Calculated properties

a Ga vacancy near the interface of Al2O3 on Ga-terminated GaAs(001), 6.1 Å into the GaAs from interface 1, the upper cation-terminated (001) face of GaAs against Al2O3, at a site bonded to 4 As by r2SCAN meta-GGA (remark: one site in one model; one charge is only metastable; the defect moves or rebonds away from this site; not converged with the cell's size; a broken-symmetry spin state; the same calculation in HSE06 missed its lab check) => ε(0/-1) − E_VBM, GaAs -0.13 eV